ordered In0.5Ga0.5Te (space group R-3m, #166), neutral Ga interstitial, 28-atom supercell, referenced to the pure elements; r2SCAN; formation energy E_f 1.0 eV
t-selenium, neutral interstitial Cu, 27-atom supercell, referenced to the pure elements; PET-OMat-S+D3(BJ) (machine-learned potential); formation energy E_f 0.8 eV
ordered InSe0.625S0.375 (space group Pm, #6), neutral Se vacancy (site 1 of 5), 32-atom supercell, referenced to the pure elements; r²SCAN+D3(BJ)-ATM (remark: doubtful: it includes the strain energy of another functional's geometry); formation energy E_f 2.6 eV
FeCo2PtNi4 (space group P-4m2, #115), neutral Pt vacancy, 32-atom supercell, referenced to the pure elements; r²SCAN+rVV10 (remark: doubtful: it includes the strain energy of another functional's geometry); formation energy E_f 2.2 eV
In3Al3AsSb5 (space group Pm, #6), neutral antisite In on the Sb sublattice (site 2 of 5), 24-atom supercell, referenced to the pure elements; PET-OMAD-S (machine-learned potential); formation energy E_f 1.4 eV
TiNbSi4 (space group Amm2, #38), neutral Si vacancy (site 3 of 4), 30-atom supercell, referenced to the pure elements; vdW-DF-cx (remark: doubtful: it includes the strain energy of another functional's geometry); formation energy E_f 0.7 eV
Hf2TiN3 (space group P-3m1, #164), neutral N vacancy (next to 3 Hf and 3 Ti), 24-atom supercell, referenced to the pure elements; PET-MAD-S 1.6 (machine-learned potential); formation energy E_f 3.1 eV
ordered Mg0.75Zn0.25O (space group R-3m, #166), neutral Mg vacancy (site 2 of 2), 32-atom supercell, referenced to the pure elements; MACE-MPA-0 (machine-learned potential); formation energy E_f 6.4 eV